Computed values

organosilicate glass (SiCOH) with CH3/Si = 1 (Si₂₂C₂₂O₃₃H₆₆ model), reaction Si-O + HBr → Si-Br + H-O of one molecule with one Si-O bond, at one 1.65 Å bond picked for a low product, with the attacked Si bonded to 3 O and 1 C, and the leaving O to 2 Si at an angle of 128° to the bond, in the product | r²SCAN+rVV10 (remark: the glass is a bond-switching model) | Bader charge on the attacked Si atom 3.02 e | Bader charge on the leaving O atom -1.46 e | Bader effective charge of the Br atom originating from the molecule -0.71 e | net atomic charge of the transferred H from Bader analysis 0.63 e
TiO₂ in its rutile form, (110) film clamped to the lattice of RuO2, space group Cmm2 | HSE06 on r²SCAN+rVV10 geometries (remark: not checked against measurements) | theoretical E_gap 3.59 eV
Ni₂In₃ intermetallic (space group P-3m1, #164) | r²SCAN with spin–orbit coupling (remark: not checked against measurements) | G/A (ballistic) across (0001) 0.425 ×10¹⁵ S/m² | G/A (ballistic) across (10-10) 0.551 ×10¹⁵ S/m² | G/A (ballistic) across (11-20) 0.539 ×10¹⁵ S/m² | G/A (ballistic) across (10-11) 0.523 ×10¹⁵ S/m² | mean ballistic G/A, averaged over all planes 0.513 ×10¹⁵ S/m²
a-Al₂O₃ slab with 7.2 surface OH per nm², reaction O-H* + MoCl5 → O-MoCl4* + HCl at a full inhibitor layer of (dimethylamino)trimethylsilane (bound by SiMe3(NMe2) + H* → SiC3H9* + C2H7N; 2.7 per nm²), 1.11 nm² cell, gas at 10 Pa | transition-state theory on rev-vdW-DF2//r²SCAN+rVV10 (remark: not checked against measurements; one patch of a glass that a learned potential made; the slab has a lower form; with estimated vibrations) | activation energy for reaction out of the adsorbed state from the Arrhenius equation at 400 °C 1.13 eV | log10 of the rate constant from the adsorbed state in s⁻¹ at 400 °C 3.3 | log10 kr (reverse reaction, kr in s⁻¹) at 400 °C 12.7 | log10 of the reactive sticking probability at 400 °C -10.0
Cu₂O(100) with bridging OH at an areal density of 5.6/nm², standing in for copper's native oxide, reaction O-H* + hexyne → O-(hexyne·H)* (hexyne = 3-hexyne), 1.43 nm² cell, gas at 10 Pa | transition-state theory on HSE06-D3(BJ)//r²SCAN+rVV10 (remark: r2SCAN+rVV10 missed its lab check on sticking probabilities; a lower path may exist) | log10(net TOF / s⁻¹) at 150 °C, without competing reactions -15.2 | log10(net TOF / s⁻¹) at 250 °C, without competing reactions -12.5 | log10(net TOF / s⁻¹) at 350 °C, without competing reactions -10.7 | log10(net TOF / s⁻¹) at 450 °C, without competing reactions -9.4
methylated amorphous SiO₂ with 2.8 Si-CH₃/nm² and 1.4 OH/nm² (model of SiOCH), reaction O-H* + TaCl5 → O-TaCl4* + HCl, 1.45 nm² cell | r²SCAN+rVV10 (remark: this method missed its lab check on barriers; one patch of a glass that a learned potential made; the slab may have a lower form) | activation energy from the adsorbed state 0.64 eV | apparent activation energy relative to the separated reactants -0.34 eV
low-density a-InGaZnO₄ model with ρ = 5.53 g·cm⁻³, O atom (bonded to 3 In and 1 Zn; 3.19 Å from the defect) at interstitial H (charge -1; as H on metal; nearest metals In at 1.8 Å, In at 2.3 Å, Ga at 3.2 Å, Zn at 3.5 Å and Ga at 3.5 Å) | LAK on r²SCAN geometries (remark: such values missed their lab check; a learned potential made the glass; usually not the lowest form at this charge) | oxygen-17 quadrupolar coupling C_Q -1.70 MHz
gaseous RuOBr4, name: tetrabromooxoruthenium | B2GP-PLYP-D3(BJ)//ωB97X-D3(BJ) (remark: not checked against measurements) | vertical ionization energy 9.41 eV | ionization energy (adiabatic, cation rearranged) 9.79 eV | vertical EA 3.27 eV | adiabatic electron affinity (EA_a) 3.99 eV | anion vertical electron detachment energy (VEDE) 4.11 eV
oxidation of the Si–Si bond in the silicon cluster model SiH₂(OH)-SiH₂F by HO₂⁻ in aqueous solution, 3 further explicit waters, etchant at 1 mol/L, multistep oxidation | PBE0-D3(BJ)/SMD//B3LYP-D4 (remark: this method missed its lab check; the change with temperature is unreliable) | lg(k/s⁻¹) per bond from Eyring theory at 80 °C and c(etchant) = 1 mol/L 9.7
wurtzite ZnO alloyed with Na and Al at 16.7% and 16.7% of the cation sites, respectively, stress-free, one quasi-random Zn32Na8Al8O48 cell | DFT-PBEsol (remark: the same calculation in r2SCAN+rVV10 missed its lab check; the gap is narrow, which makes responses unsure) | electronic dielectric constant in the basal plane 4.28 | electronic dielectric constant along [0001] 4.37
(110)-oriented TiO₂/SnO₂ superlattice in the rutile structure, 1 and 3 cation planes in turn, stress-free, space group Pm, the ideal rutile cell's axes a ≤ b | PBEsol on r²SCAN+rVV10 geometries (remark: this method missed its lab check) | ion-clamped dielectric constant in the a direction 4.77 | b-axis optical permittivity 4.77 | clamped-ion dielectric constant in the c direction 5.44
aqueous [Fe(C2H4NO2)(H2O)4]⁺, octahedral, quintet, ligand bound by 1 amine N and 1 carboxyl O; ligand, in any protonation state: glycinate | B3LYP-D4/C-PCM with no outer waters | highest harmonic frequency 3834 cm⁻¹
RhAl (CsCl prototype), Σ3 (111)[1-10] symmetric tilt grain boundary, Ti on Rh site, one solute atom per 0.61 nm² | DFT-r2SCAN (remark: not checked against measurements) | E_seg,min (from a substitutional site in bulk RhAl, negative if bound) -1.19 eV
amorphous In-Ga-Zn-O (In:Ga:Zn = 2:3:1), O atom (bonded to 2 In, 1 Ga and 1 Zn; 3.24 Å from the defect) at an O vacancy (charge 0; the missing O was bonded to 2 In and 1 Ga; nearest metals In at 2.2 Å, In at 2.3 Å, Ga at 2.9 Å, In at 3.0 Å and Zn at 3.4 Å) | LAK on r²SCAN geometries (remark: such values missed their lab check; a learned potential made the glass; it may ionize in a larger cell) | oxygen-17 quadrupolar coupling C_Q -2.86 MHz
reaction Al(CH3CH(CH2)CH3)2(N(CH3)2)* → Al(CH3CH(CH2)CH3)2* + N(CH3)2* on Al/Sc-terminated Al3Sc(111) | RPBE//rev-vdW-DF2 | Ea from the adsorbed reactant 0.66 eV | TS energy vs. gas-phase reactant 0.61 eV
gaseous WCl5(OH2), name: aquapentachlorotungsten | binary-encounter-Bethe (BEB) theory on Hartree-Fock orbitals with an ωB97M-V threshold (remark: not checked against measurements; its ionization threshold is unsure; Hartree-Fock's electronic state may differ from DFT's) | total electron-impact ionization cross section Q_ion(10 eV) 0.104 Å² | total electron-impact ionization cross section Q_ion(12 eV) 0.292 Å² | total electron-impact ionization cross section Q_ion(15 eV) 2.20 Å² | total electron-impact ionization cross section Q_ion(20 eV) 7.18 Å² | total electron-impact ionization cross section Q_ion(30 eV) 14.1 Å² | total electron-impact ionization cross section Q_ion(50 eV) 19.8 Å²
gas-phase dissociative electron attachment e⁻ + Ir(allyl)2 → Ir(allyl)⁻ + allyl | PBE0-D3(BJ)//ωB97X-D3(BJ) (remark: not checked against measurements) | thermochemical threshold at 0 K 2.89 eV
gaseous InMe2(NHMe), name: dimethyl(methylamido)indium | ωB97M-V//ωB97X-D3(BJ) (remark: not checked against measurements) | vertical ionization energy 7.98 eV | AIE 7.37 eV | adiabatic electron affinity (EA_a) 0.20 eV | anion vertical electron detachment energy (VEDE) 0.98 eV
decomposition of surface-bound HCHO to surface-bound HCO and hydrogen adatom on Ru(10-15) | optB88-vdW//rev-vdW-DF2 (remark: not checked against measurements) | reaction energy for separately adsorbed reactants and products -0.37 eV
adsorbed Ir(c-C(CHCH₃)CHCHCHCH)(CO)₂ on Ir(111) | rev-vdW-DF2 | minimum Ir(ads)-Ir(surf) bond distance 2.51 Å | shortest interfacial C–Ir bond, adsorbate C to surface Ir 1.96 Å | longest C-C bond length in the adsorbate 1.52 Å | longest Ir-C bond length in the adsorbate 2.08 Å | longest C-O bond length in the adsorbate 1.18 Å
peroxide defect formed by hole self-trapping (charge state +2) in amorphous In-Ga-Zn-O (In:Ga:Zn = 3:1:2), on atoms within a few Å of an O site at the top of the valence band, originally bonded to Ga at 1.86 Å, Zn at 1.98 Å, Zn at 2.16 Å, In at 2.21 Å | DFT-r2SCAN (remark: a learned potential made the glass; not checked against measurements, and a related check on crystals missed; a single hole may be bound too weakly; one site in one model; the holes would rather be in the valence band) | E_CBM - E(2+/+) 1.12 eV | E(2+/+) - E_VBM -0.04 eV
gas-phase dissociative ionization e⁻ + MoCp2(NH2) → MoCp2⁺ + NH2 + 2 e⁻ | B2GP-PLYP-D3(BJ)//ωB97X-D3(BJ) (remark: not checked against measurements) | thermochemical threshold at 0 K 8.36 eV
H-terminated Si(100)-(2×1), one H per surface dimer atom, reaction RuCp2 → Ru(C5H5)* + C5H5* (with further changes of bonds, opening one of the surface's Si-Si bonds; RuCp2 = bis(cyclopentadienyl)ruthenium), 1.18 nm² cell, gas at 10 Pa | transition-state theory on rev-vdW-DF2//r²SCAN+rVV10 (remark: this method missed its lab check on sticking probabilities; a higher saddle may lie on the way; other bonds change too; the saddle covers only part of the step; with estimated vibrations) | log10 of the rate constant from the adsorbed state in s⁻¹ at 250 °C -10.1
H interstitial near the SiO₂/4H-SiC(1-100) interface, 5.6 Å into the amorphous SiO2 from interface 2, bonded to 1 O at charge +1, bonded to 1 Si at charge -1 | HISS (remark: one site in one model; shallow levels aren't counted) | lowest-formation-energy charge state with the Fermi level at the valence band edge of 4H-SiC 1 e | stable charge state at the CBM of 4H-SiC -1 e